DFT results

Crystal & Space group & Case & Functional & Remark & Highest-frequency Γ mode without LO–TO splitting [cm⁻¹] \\
\hline
Ca2 Ni1 Rh1 Zn1 & No. 44 & at 3 GPa & HSE06 & without LO-TO splitting & 226 \\
Ge1 Pd1 Zr1 & No. 216 & on the lattice of TiPdGe & GGA-PBEsol & without LO-TO splitting & 265 \\
Hf1 N3 Nb1 Zr1 & No. 156 & - & GGA-PBEsol & without LO-TO splitting & 546 \\
In4GaP3Sb2 & R3m & +1.6% biaxial strain in the (11-20) plane, other dimensions held & GGA-PBEsol & without LO-TO splitting & 299 \\